{"formula": "low-density non-crystalline InGaZnO4 (mass density 5.24 g/cm³)", "case": "O atom (bonded to 3 In and 1 Zn; 3.86 Å from the defect) at an O vacancy holding one H (charge +1; as H on metal; the missing O was bonded to 2 In, 1 Ga and 1 Zn; nearest metals Ga at 1.8 Å, Zn at 2.0 Å, In at 2.5 Å, In at 3.1 Å and In at 3.7 Å)", "xc": "r2SCAN", "remark": "such values missed their lab check; a learned potential made the glass", "quadrupole coupling C_Q of ¹⁷O [MHz]": 2.43, "field-gradient asymmetry η": 0.51}